First-principles data

Crystal	Symmetry	Case	Theory	Remark	Result
Al2 Ga1 P3	I-4m2	+1% biaxial strain in the (001) plane	r²SCAN	-	cell parameter a 3.905 Å; lattice parameter c 16.23 Å; crystallographic density D_x 2.908 g/cm3; average nearest-neighbor distance 2.374 Å; minimum first-shell distance around Ga 2.376 Å; longest Ga bond length in the first coordination shell 2.376 Å
Ga1 In1 S1 Te1	Pm	+2% biaxial strain in the (001) plane	DSH	-	theoretical band gap 1.58 eV
Co1 Ru1 Ta1	P63/mmc	at 9 GPa	PBEsol	-	frequency of the lowest Γ-point optical mode (negative values denote imaginary frequencies) 93.21 cm⁻¹
La2 P1 Te1	R-3m	on the lattice of La2AsTe	PBEsol	-	DOS near E_F (about ±0.2 eV) 0.460 states/eV per atom; mean magnitude of the group velocity on the Fermi surface 4.954 10⁵ m/s; direction-averaged Drude plasma frequency 3.390 eV; intraband plasma energy for polarisation parallel to the basal plane 3.658 eV; c-axis unscreened plasma energy 2.779 eV; product of resistivity and electron mean free path, averaged over directions 23.14 10⁻¹⁶ Ω m²
Ba1 Mg1 O2	Pnma	-	PBEsol	-	effective mass of electrons 0.55 m₀
Al4 Ni1 Zn3	P4/mmm	-	r2SCAN+rVV10	-	cell volume per atom 14.3 Å³/atom
Li2CaThTe4	P2/m	-	PBEsol	doubtful	static dielectric constant ε_0 18.7
CsRbSrSe2O8	R3m	-	r2SCAN+D3(BJ)	-	cell volume per atom 16.8 Å³/atom